First-principles data

At the HSE06+D3 level, AsS2 in C2/m shows an avg. NN distance at the As site (5 neighbors) of 2.514 Å.